First-principles data

When the gas-phase reaction GeMe2F2 → GeMeF2 + Me is calculated with ωB97M-V//PBE0-D3(BJ), the bond-breaking enthalpy at 298 K is 342.2 kJ mol⁻¹, the G(products) − G(reactants) at 298 K and 1 bar is 292 kJ mol⁻¹, the G(products) − G(reactants) at 500 K and 1 bar is 258 kJ mol⁻¹ and the G(products) − G(reactants) at 700 K and 1 bar is 224 kJ mol⁻¹.

When the gas-phase reaction Ru(acnac)2 → Ru(acnac) + acnac (acnac: 4-methylamino-3-penten-2-onato) is calculated with ωB97M(2)//PBE0-D3(BJ) (remark: not checked against measurements), the bond-breaking enthalpy at 298 K is 451.4 kJ mol⁻¹.

We ran PBE0-D3(BJ) on the gas-phase reaction ZnCl(NiPr2) → ZnCl + NiPr2 (remark: not checked against measurements) and found that its bond-breaking enthalpy at 298 K is 278.2 kJ mol⁻¹ and its entropy of reaction at 298 K and 1 bar is 164 J/(mol K).

When the gas-phase reaction CuCl(thf) → CuCl + THF (thf: tetrahydrofuran) is calculated with CCSD(T)//PBE0-D3(BJ), the bond-breaking enthalpy at 298 K is 160.4 kJ mol⁻¹.

We ran CCSD(T)//PBE0-D3(BJ) on the gas-phase reaction TiCl3(hmds) → TiCl3 + hmds (hmds: bis(trimethylsilyl)amido) (remark: not checked against measurements) and found that its bond-breaking enthalpy at 298 K is 385.7 kJ mol⁻¹.

We ran ωB97M(2)//PBE0-D3(BJ) on the gas-phase reaction Se(NMe2) → Se + NMe2 (remark: not checked against measurements) and found that its bond-breaking enthalpy at 298 K is 250.6 kJ mol⁻¹.

We ran ωB97M-V//PBE0-D3(BJ) on the gas-phase reaction HfH3 → HfH2 + H (remark: not checked against measurements; spin-contaminated) and found that its bond-breaking enthalpy at 298 K is 310.1 kJ mol⁻¹, its G(products) − G(reactants) at 298 K and 1 bar is 280 kJ mol⁻¹, its G(products) − G(reactants) at 500 K and 1 bar is 260 kJ mol⁻¹ and its G(products) − G(reactants) at 700 K and 1 bar is 239 kJ mol⁻¹.

We ran CCSD(T)//PBE0-D3(BJ) on the gas-phase reaction InMe(NMe2)2 → InMe(NMe2) + NMe2 (remark: not checked against measurements) and found that its bond-breaking enthalpy at 298 K is 248.2 kJ mol⁻¹.

We ran ωB97M(2)//PBE0-D3(BJ) on the gas-phase reaction MoO2(NEt2)2 → MoO2(NEt2) + NEt2 (remark: not checked against measurements) and found that its bond-breaking enthalpy at 298 K is 333.1 kJ mol⁻¹.

We ran ωB97M(2)//PBE0-D3(BJ) on the gas-phase reaction Sn(OEt)2 → Sn(OEt) + OEt (remark: not checked against measurements) and found that its bond-breaking enthalpy at 298 K is 349.1 kJ mol⁻¹.

When the gas-phase reaction PCl2(NiPr2) → PCl2 + NiPr2 is calculated with CCSD(T)//PBE0-D3(BJ) (remark: not checked against measurements), the bond-breaking enthalpy at 298 K is 301.4 kJ mol⁻¹.

We ran PBE0-D3(BJ) on the gas-phase reaction BiMe3 → BiMe2 + Me (remark: not checked against measurements) and found that its bond-breaking enthalpy at 298 K is 211.0 kJ mol⁻¹ and its entropy of reaction at 298 K and 1 bar is 158 J/(mol K).